First-principles data

Compound & System & Functional & Remark & Result \\
\hline
clean (0001) surface of ruthenium & reaction Ru(chd)(CO)3 → C9H7O3Ru* + H* (by C-H scission; Ru(chd)(CO)3 = tricarbonyl(1,3-cyclohexadiene)ruthenium) at a full inhibitor layer of butanal (bound by butanal → C4H7O* + ½ H2; 3.8 per nm²), 1.57 nm² slab cell, gas phase at 10 Pa & transition-state theory on optB88-vdW//r²SCAN+rVV10 & not checked against measurements; a product has no bond to the surface, and might desorb; assumes that the H is carried off; the inhibitors move aside, over an unknown barrier; with estimated vibrations & lg(r$_{net}$ / s⁻¹) per site, competing pathways excluded, T = 150 °C -7.4; lg(r$_{net}$ / s⁻¹) per site, competing pathways excluded, T = 250 °C -6.8; lg(r$_{net}$ / s⁻¹) per site, competing pathways excluded, T = 350 °C -6.3 \\
a-Al$_2$O$_3$ with an OH site density of 7.2 sites/nm² & reaction O-H* + Ru(tmm)(CO)3 → O-Ru(CO)3(tmm·H)* (Ru(tmm)(CO)3 = tricarbonyl(trimethylenemethane)ruthenium) at a full inhibitor layer of butylphosphonic acid (bound by BuPO3H2 + OH* → PC4H10O3* + H2O; 5.4 per nm²), 1.11 nm² slab cell, gas phase at 10 Pa & transition-state theory on HSE06-D3(BJ)//r²SCAN+rVV10 & not checked against measurements; a structure isn't fully relaxed; from a constrained structure, not a true saddle; one patch of a glass that a learned potential made; the final products' energy is unknown; the reference layer relaxed to a lower form; the slab has a lower form; with estimated vibrations & lg(r$_{net}$ / s⁻¹) per site, competing pathways excluded, T = 150 °C -161.4; lg(r$_{net}$ / s⁻¹) per site, competing pathways excluded, T = 250 °C -130.9; lg(r$_{net}$ / s⁻¹) per site, competing pathways excluded, T = 350 °C -110.2 \\
a-Si$_3$N$_4$ with 4.3 NH$_2$/nm² and 4.3 NH/nm² & reaction PhSH → SPh* + H* (by S-H scission, opening one of the surface's Si-N bonds; PhSH = benzenethiol), 1.16 nm² slab cell, gas phase at 10 Pa & transition-state theory on optB88-vdW//r²SCAN+rVV10 & r2SCAN+rVV10 missed its lab check on sticking probabilities; a lower path may exist; its edge-sharing tetrahedra may be unusually reactive; one patch of a glass that a learned potential made; the product can fall back, so it assumes a further step that takes 1 s; the slab has a lower form; with estimated vibrations & lg(r$_{net}$ / s⁻¹) per site, competing pathways excluded, T = 150 °C -5.9; lg(r$_{net}$ / s⁻¹) per site, competing pathways excluded, T = 250 °C -7.5; lg(r$_{net}$ / s⁻¹) per site, competing pathways excluded, T = 350 °C -8.5; lg(r$_{net}$ / s⁻¹) per site, competing pathways excluded, T = 450 °C -9.3 \\
methylated amorphous SiO$_2$ with 2.8 Si-CH$_3$/nm² and 1.4 OH/nm² (model of SiOCH) & reaction C-H* + RuO4 → C-(RuO4·H)* at a full inhibitor layer of butyltrihydroxysilane (bound by Si(nBu)(OH)3 → SiC4H11O3* + H*; 2.8 per nm²), 1.45 nm² slab cell, gas phase at 10 Pa & transition-state theory on r²SCAN+rVV10 & not checked against measurements; an unconfirmed saddle; one patch of a glass that a learned potential made; the slab may have a lower form; with estimated vibrations & lg(r$_{net}$ / s⁻¹) per site, competing pathways excluded, T = 150 °C -11.8; lg(r$_{net}$ / s⁻¹) per site, competing pathways excluded, T = 250 °C -9.6; lg(r$_{net}$ / s⁻¹) per site, competing pathways excluded, T = 350 °C -8.0 \\